Task: estimate the DFT (LDA) result for a bilayer of GaSe-type GaInS2 (S-In-Ga-S from the bottom) on HfSe2 sliding from AbC AbbA to AbC BccB stacking (sites lettered from the bottom, anions in capitals, strained to a common lattice) (remark: not checked against measurements).
Answer: peak interlayer shear stress (out of AbC AbbA stacking) 477 MPa

Q: What does PBEsol on HSE06 geometries give for Sc on Al's site next to Y on Al's site in wurtzite AlN (P63mc) (charge -1, spin 1/2, about C1 symmetry, nucleus: Al with 4 N at 1.86 to 1.93 Å, 3.04 Å from the atom with the most spin)?
A: The aluminum-27 nuclear quadrupole coupling eQV_zz/h is -3.84 MHz and the Voronoi spin population of the atom is 0.097 electrons.

Task: estimate the LAK on r²SCAN geometries result for an In atom (bonded to 5 O; 3.65 Å from the defect) at an O vacancy (charge +2; the missing O was bonded to 2 In and 2 Ga; nearest metals Ga at 2.1 Å, In at 2.3 Å, Ga at 2.4 Å, In at 2.7 Å and Ga at 3.3 Å) in amorphous In-Ga-Zn oxide (In:Ga:Zn = 2:3:1) (remark: such values missed their lab check, which had only other elements; a learned potential made the glass).
Answer: ¹¹⁵In quadrupole coupling C_Q (eQV_zz/h) 259 MHz

Q: What does DD-PBE0 give for oxygen vacancy (V_O) in amorphous indium tungsten oxide with In:W = 5:1 (remark: a learned potential made the glass; leaves out levels buried in the valence band)?
A: The standard deviation over sites of the occupied Kohn-Sham defect level, charge 0 is 0.40 eV.

Q: What does r²SCAN on HSE06 geometries give for a substitutional Fe impurity at the Y site (Fe_Y) in cubic Y2O3 (charge +2, spin 3/2, on the Y site with 6 O at a mean 2.28 Å, about S6 symmetry, nucleus: O with 1 Fe at 1.94 Å and 3 Y at 2.39 to 2.42 Å, 1.94 Å from the atom with the most spin, mean of 6 alike) (remark: in a test radical the isotropic part was over 25% off the all-electron value)?
A: The ¹⁷O hyperfine coupling (Axx + Ayy + Azz)/3 is -4.21 MHz and the anisotropic ¹⁷O hyperfine coupling constant b (A∥ = a + 2b) is 5.23 MHz.

Q: What does HSE06 ΔSCF on r²SCAN geometries give for a metal with a share of the trapped electrons at interstitial H (charge -1; with two electrons trapped on metals) in a-InGaZnO (In:Ga:Zn = 3:1:2) (remark: not checked against measurements; a learned potential made the glass; without the cell's charged background, about 0.2 eV higher per unit of positive charge; most sites may ionize in a larger cell; some sites include a lasting rearrangement of the glass; most sites are probably less stable than at charge +1)?
A: The Ga 2p core-level shift (CLS) averaged over 7 Ga sites and referenced to the mean Ga binding energy in the defect-free film is -0.72 eV, the ΔEB(Ga 2p) relative to the Ga average in the defect-free film (minimum of 7 Ga sites) is -1.17 eV and the maximum ΔEB(Ga 2p) over 7 Ga-occupied sites, referenced to the mean for Ga in the defect-free film is -0.22 eV.

Task: estimate the DFT (r2SCAN) result for a substitutional Ag impurity at the Ga site (Ag_Ga) in 3C-GaP (in its lowest form at each charge) (remark: the spin is unsure; not checked against measurements).
Answer: (0/1-) level relative to the valence band maximum 0.30 eV, dε(0/-1)/dP, referenced to the VBM -1 meV/GPa and d[EC − ε(0/-1)]/dP -18 meV/GPa

Q: What does rev-vdW-DF2 give for the surface reaction CH3CH2I_ads → CH2CH2I_ads + H_ads on Ru(0001) with 9.8 × 10¹⁴ cm⁻² of preadsorbed O (1.02 nm² cell) (remark: this method missed its lab check on clean surfaces' barriers; the barrier may be too high, as the path starts above the reactants' lowest state; any barrier to entering the layer is left out)?
A: The transition-state level on the energy profile, with the gas-phase reactant as zero is 0.00 eV.

Q: What does r²SCAN+rVV10 give for ferroelectric orthorhombic (Pca2_1) ZrO2(111) sandwiched between short-circuited Au(111) electrodes (6 cation planes thick, fcc Au strained to fit the film, abrupt single-domain model, polarization counted from cubic fluorite, at the interface that the polarization points toward) (remark: not checked against measurements; the electrode is strained by up to 6.8%; an electrode reconstructed)?
A: The interplanar distance from the film's interfacial cation layer to the nearest electrode plane is 3.22 angstrom, the buckling of the first electrode layer is 1.10 angstrom, the areal Bader charge density of the nearer half of the electrode is -1.20 e/nm², the ⟨q_Bader⟩ of the film's outermost O atoms is -1.30 e and the max. height of film O above the film's terminating cation layer is 0.83 angstrom.

Q: What does DFT (r2SCAN) give for a Ga atom (bonded to 4 O; 3.56 Å from the defect) at an O vacancy (charge +2; the missing O was bonded to 1 In and 2 Ga; nearest metals In at 2.3 Å, Ga at 2.3 Å, Ga at 2.4 Å, In at 2.9 Å and In at 3.4 Å) in a-InGaZnO (In:Ga:Zn = 3:2:1) (remark: not checked against measurements; a learned potential made the glass; includes a lasting rearrangement of the glass; without the cell's charged background, about 0.2 eV higher per unit of positive charge; with the core hole its sign may differ)?
A: The Ga 1s binding energy shift in the initial-state approximation, relative to the Ga mean in the pristine film is 0.07 eV and the initial-state Ga 1s core-level shift (CLS) from the same atom's binding energy in the pristine structure is 0.17 eV.

Q: What does RPBE give for BeTe (F-43m) (in tension along [110], other stresses relaxed)?
A: The true stress at 1% tensile strain is 0.95 GPa, the true stress at 2.5% tensile strain is 2.26 GPa, the true stress at 5% tensile strain is 4.22 GPa, the true stress at 7.5% tensile strain is 5.86 GPa, the true stress at 10% tensile strain is 7.24 GPa and the true stress at 12.5% tensile strain is 8.34 GPa.

Q: What does DFT (r2SCAN) give for an O atom (bonded to 3 Ga; 3.05 Å from the defect) at an O vacancy (charge 0; the missing O was bonded to 1 In and 2 Ga; nearest metals Ga at 1.3 Å, Ga at 1.4 Å, In at 2.6 Å, Ga at 3.3 Å and In at 3.7 Å) in amorphous In-Ga oxide (In:Ga = 1:5) (remark: not checked against measurements; a learned potential made the glass; with the core hole its sign may differ)?
A: The O 1s binding energy shift in the initial-state approximation, relative to the O mean in the pristine film is -0.28 eV and the initial-state O 1s core-level shift (CLS) from the same atom's binding energy in the pristine structure is -0.11 eV.

Task: estimate the r²SCAN ΔSCF on r²SCAN+rVV10 geometries result for a C atom (in C6H18HfN3; bonded to 3 H and N; one of 6 alike) of the adsorbed product of the step Hf(NMe2)4 → Hf(NMe2)3* + NMe2* on bare, unpassivated (100) TiN (coverage 0.86 per nm²) (remark: not checked against measurements; the program warned about the relaxation's electronic state; the product may have lower forms; the hole is probably overscreened in this small cell).
Answer: core-level C 1s binding-energy shift (relative to C bonded to 3 H and N in gaseous Hf(NMe2)4, a mean over 8 such atoms, after adding the adsorbate-free surface's work function) -1.49 eV and final-state (screening) part of the C 1s shift (relative to C bonded to 3 H and N in gaseous Hf(NMe2)4, a mean over 8 such atoms, after adding the adsorbate-free surface's work function) -2.04 eV

Task: estimate the LAK on r²SCAN geometries result for GaAlAs2 (space group P-4m2) in which Mg replaces 6.25% of the Al atoms (6.8×10²⁰ cm⁻³) (ordered alloy, periodic array of neutral dopants, at the undoped r2SCAN lattice, no spin-orbit coupling) (remark: the same calculation in HSE06 missed its lab check).
Answer: Burstein–Moss shift of the undoped host at the same hole concentration in the rigid-band approximation 0.220 eV, optical m* (undoped host, RBA, same hole density p) 0.498 m_e and rigid-band unscreened plasma energy of the pristine host at equal hole density 1.38 eV

Q: What does PBE0-D3(BJ)//ωB97X-D3(BJ) give for the gas-phase ligand-exchange reaction MoO2Cl2 + In(CH3)3 → MoO2(CH3)Cl + In(CH3)2Cl (remark: not checked against measurements; DFT didn't confirm the whole path; part of the path wasn't followed, so the barrier may be higher)?
A: The activation enthalpy ΔH‡ at 298 K relative to separated reactants (singlet pathway) is -5.4 kJ/mol.

Task: estimate the r²SCAN on HSE06 geometries result for a substitutional Re impurity at the Si site (Re_Si) in alpha-quartz SiO2 (charge 0, spin 1/2, about C2 symmetry, nucleus: O with 1 Si at 1.63 Å and 1 Re at 1.86 Å, 1.86 Å from the atom with the most spin, mean of 2 alike).
Answer: ¹⁷O CQ -3.67 MHz and Voronoi spin population of the atom 0.058 electrons